First-principles data

[MACE-MPA-0 (machine-learned potential)] tetragonal Ta2S5 [I4/mmm], at 3 GPa: enthalpy difference with respect to the Cmmm structure = 297.9 meV per atom